Computed values

Ba₂AuGa₂ [C2/c] | r2SCAN | quadrupole coupling size (Au): 265 MHz | highest NQR line (Au): 143 MHz
Ti4IrSb2 [I4/mcm] | r2SCAN | quadrupole coupling size (Ir): 314 MHz | highest NQR line (Ir): 157 MHz
bixbyite In₂O₃, As interstitial | r2SCAN with HSE06 band edges | transition level above valence band (+3/+2): 2.37 eV | transition level below conduction band (+3/+2): 0.23 eV | transition level above valence band (+2/+1): 2.50 eV | transition level below conduction band (+2/+1): 0.10 eV
Sr₂ScGaS₅ [Cmc2₁] | r2SCAN | hole polaron mass: 2.6 m_e
V₄MnRu [Cmmm] | r2SCAN with spin–orbit coupling | magnetic anisotropy constant: 0.17 MJ/m³
Cr₄MnAl [P4/mmm] | r2SCAN with spin–orbit coupling | magnetic anisotropy constant: 0.34 MJ/m³ | magnetic anisotropy energy: 0.035 meV per magnetic atom | magnetic anisotropy field: 1.5 T | magnetic hardness parameter: 1.16 | bound on the energy product: 63 kJ/m³
CaYAuSi3 [Fmmm] | r2SCAN | lowest plasmon: 14.07 eV
GaP₃O₉ [P2₁/c], for T = 600 K | r2SCAN | lattice thermal conductivity: 1.6 W/(m K) | isotopically pure lattice thermal conductivity: 1.6 W/(m K) | lattice thermal conductivity in 100 nm grains: 1.5 W/(m K) | lattice thermal diffusivity: 0.68 mm²/s | heat capacity weighted anharmonic linewidth percent of frequency: 3.3
bilayer with Bi₂Se₃ on top of PtSe₂ | r2SCAN+rVV10 with HSE06 band edges | electron barrier from the lower sheet into the upper: -1.329 eV
HfZr2Ni2AuZn3 [Amm2], 197Au Mössbauer spectrum | r2SCAN | quadrupole splitting (Au): 1.80 mm/s | field gradient Vzz (Au): 16.9 ×10²¹ V/m² | field gradient's asymmetry (Au): 0.10
1T-PtS₂ | HSE06 with spin–orbit coupling | undoped Seebeck coefficient (c, 600 K): -175 μV/K
foordite (SnNb₂O₆), native Nb interstitial, in the growth environment that most promotes this defect | r2SCAN with HSE06 band edges | formation energy with Fermi level in mid gap: 1.23 eV
Ba₈SrAu₄ [C2/m] | r2SCAN | field gradient Vzz (Sr): 1.16 ×10²¹ V/m² | field gradient's asymmetry (Sr): 0.43 | quadrupole coupling size (Sr): 8.53 MHz | highest NQR line (Sr): 1.40 MHz
Cu₅IrCl₁₂ [C2/m], Ir-193 Moessbauer spectrometry | r2SCAN+rVV10 | quadrupole splitting (Ir): 1.17 mm/s | field gradient Vzz (Ir): 7.51 ×10²¹ V/m² | field gradient's asymmetry (Ir): 0.27
SrAs₂S₄ [P1] | r2SCAN+rVV10 | rms displacement along one axis at 0 K (Sr): 0.049 Å | rms displacement along one axis at 0 K (As): 0.048 Å | rms displacement along one axis at 0 K (S): 0.060 Å
BaSnSi3O9 [P-6c2], Sn on Ba's site, in the growth that favours it most | r2SCAN with HSE06 band edges (remark: further charges may be stable) | formation energy with Fermi level in mid gap: 1.07 eV